Calculated properties

[DFT-HSE06] Cs2GaF5 in P4/mmm, No. 123: lowest optical phonon frequency at Γ (imaginary shown as negative) = 47.99 1/cm
[DFT-PBEsol] Ti3VCN in Imm2, No. 44: lowest optical phonon frequency at Γ (imaginary shown as negative) = 209.6 1/cm, total EPC strength λ = 0.272, electron mean free path λ (300 K) = 5.583 nm
[SG4] Cu2P in Fm-3m: lowest optical phonon frequency at Γ (imaginary shown as negative) = 164.5 1/cm
[DFT-HSE06] Hg2BC2 in I4/mmm, No. 139: lowest optical phonon frequency at Γ (imaginary shown as negative) = 48.52 1/cm